| Formula | Symmetry | Case | Functional | Result |
|---|---|---|---|---|
| Mg2ZrTi | P4mm | (110) surface, 6.3 Å film | SCAN+rVV10 | density of states within about 0.2 eV of the Fermi level 1.315 states/eV per atom |
| (101̄0) Ca₂CuAl₃ surface | #194 | 9.7 Å thin film | DFT (PBEsol) | density of states within about 0.2 eV of the Fermi level 0.516 states/eV per atom |
| BaPtSi₃ | #107 | - | r2SCAN+SOC | density of states within about 0.2 eV of the Fermi level 0.321 states/eV per atom |
| (100) Ni₅In surface | #65 | 3.6 Å thin film | r2SCAN meta-GGA | density of states within about 0.2 eV of the Fermi level 0.987 states/eV per atom; spin polarisation near the Fermi level -63.49 %; largest spin moment on one atom 0.793 μB |